Calculated properties

Compound, Symmetry, System, Theory, Remark, Formation energy relative to that of H's most stable site [eV]
Cu, Fm-3m, pair made of a copper vacancy and a hydrogen interstitial defect, RPBE, not checked against measurements, 0.79